Computed values

1. NbBa2TlO6 (R-3), carriers: electrons: HSE06 HSE06 conduction-band effective mass in the light-mass direction 0.36 m₀, HSE06 electron effective mass along the heaviest direction 0.36 m₀, assured HSE06 electron DOS effective mass 0.74 m₀, electron complexity factor (HSE06) 2.9, assured Fermi surface complexity factor for electrons from HSE06 2.9, HSE06 minimum direct CB1–CB2 splitting near the CBM 1.4 eV
2. NaSbSe2 (P3112), carriers: both: HSE06 HSE06 conduction-band effective mass in the light-mass direction 0.28 m₀, HSE06 electron effective mass along the heaviest direction 0.43 m₀, assured HSE06 electron DOS effective mass 0.58 m₀, electron complexity factor (HSE06) 3.2, assured Fermi surface complexity factor for electrons from HSE06 1.6, HSE06 minimum direct CB1–CB2 splitting near the CBM 0.03 eV